compound & space group & method & ΔH$_f$ [eV/atom] \\
\hline
Pd$_5$YSe & P4/mmm & DFT-PBEsol & -0.6 \\